DFT results

r²SCAN+rVV10 run on chalcopyrite copper aluminum sulfide, Cr_Cu defect, on 1 of 10 sublattice sites finished: theoretical largest gap near E_F = 1.343 eV, theoretical ε(lowest unoccupied) − ε(highest occupied) = 1.343 eV; vs observed: undoped CuAlS2 (chalcopyrite, I-42d): band gap 3.5 eV